| Crystal | Space group | Case | Theory | Remark | Result |
|---|---|---|---|---|---|
| Mn₂AuC | P6₃/mmc | neutral Au vacancy, 32-atom host supercell | PBEsol | - | density of states within about 0.4 eV of the Fermi energy 0.734 states/eV per atom; spin polarization P close to the Fermi level -2.74 %; net spin magnetisation per cell 37.1 Bohr magnetons; largest single-site spin moment (m_max) 2.272 Bohr magnetons |
| (0 1 0)-oriented Mg₂Nb₂O₇ surface | C2/m | 13.1 Å thick film | PBEsol | - | VBM depth below vacuum 7.06 eV |
| W₂Mo₃S₉Se | Cm | sheet, thickness of 2 layers | HSE06+D3(BJ) | - | calculated minimum direct energy gap 2.048 eV; hole effective mass (harmonic mean over directions) 0.932 m_0 |
| (112̄0)-oriented MgZn₃S₃Se surface | P3m1 | 3.9 Å thick film | MS1 | doubtful: it includes the strain energy of another functional's geometry | γ_surf 0.35 J m⁻² |
| (1 0 0)-oriented LaHfNbN₃ surface | P2₁/m | 5.6 Å thick film | vdW-DF-C09 | - | density of states within about 0.2 eV of the Fermi energy 0.438 states/eV per atom |
| Y₃O | P6₃22 | neutral C at an interstitial site, 24-atom host supercell | PBEsol | - | density of states within about 0.4 eV of the Fermi energy 1.059 states/eV per atom |
| (0 0 1)-oriented NaCdAs surface | Pnma | 16.0 Å thick film | optB86b-vdW | doubtful: it includes the strain energy of another functional's geometry | γ_surf 0.59 J m⁻² |
| Ba₂SrAg | R3m | neutral H at an interstitial site, 28-atom host supercell | PBEsol | - | density of states within about 0.4 eV of the Fermi energy 1.158 states/eV per atom |